According to RPBE on rescaled r2SCAN geometries, the Ag_Cu-C_i pair in Cu (Fm-3m) (108 atoms in the defect-free supercell) (remark: not checked against measurements; only an order of magnitude, with no vibrational entropy) has a common logarithm of the equilibrium pair formation constant at 100 °C (pairs over the product of unbound solutes, each normalised per host atom, at infinite dilution) of 2.0 and a common logarithm of the equilibrium pair formation constant at 400 °C (pairs over the product of unbound solutes, each normalised per host atom, at infinite dilution) of 1.8.